formula  case  functional  remark  thermodynamically stable charge state for EF at the Si₀.₅Ge₀.₅ valence band maximum [e]  thermodynamically stable charge state at EF = E_CBM in Si₀.₅Ge₀.₅ [e]
silicon vacancy near the interface of SiO₂ with the (001) surface of relaxed Si₀.₅Ge₀.₅  1.8 Å into the Si0.5Ge0.5 from interface 2, at a site bonded to 1 Ge + 1 O + 2 Si  HISS  one site in one model; shallow levels aren't counted; the defect moves or rebonds away from this site; includes a wider rearrangement of the stack  1  -2
interstitial H near the interface of HfO2/SiO2 on Si0.5Ge0.5(001) strained to Si  0.6 Å into the amorphous SiO2 from interface 1, the upper (001) face of Si0.5Ge0.5 against SiO2, bonded to 1 Ge + 1 Si at charge +1, bonded to 1 Si at charge -1  TASK  one site in one model; shallow levels aren't counted; its rebonding leaves an atom further out short of a bond; its depth differs with its charge  1  -1